substitutional Ga on an Si site near the amorphous SiO2/amorphous InGaZnO4 interface, 1.3 Å deep in the a-SiO2 layer measured from interface 1, bonded to 4 O by hybrid DFT (HSE06) (remark: one site in one model; a metastable level; involves a charge at which the stack's own anions bond to each other; this method missed its lab check) => +1/0 CTL referenced to the VBM of amorphous InGaZnO4 1.05 eV, trap depth below the conduction band of amorphous InGaZnO4, +1/0 transition 1.58 eV, +1/0 CTL referenced to the VBM of amorphous SiO2 1.51 eV, trap depth below the conduction band of amorphous SiO2, +1/0 transition 5.96 eV